[HSE06 hybrid DFT] C8H10N6O2 in P21/c: calculated band gap = 3.67 eV
[HSE06 hybrid DFT] FeAsTe in P21: calculated band gap = 1.07 eV
[HSE06 hybrid DFT] KHgF6 in P-1: calculated band gap = 2.14 eV
[HSE06 hybrid DFT] LiYb2OsO6 in P21/c: calculated band gap = 2.46 eV